an O vacancy with 2 La in place of 2 Hf beside it near the interface of amorphous HfO2 on monolayer WS2, 1.1 Å into the amorphous HfO2 from interface 1 by HSE06+D3(BJ) (remark: one site in one model; one charge is only metastable; a nearby site is lower; a lower state of another sort isn't counted; this method missed its lab check) -> Et − EV (+1/0, ML WS₂) -0.54 eV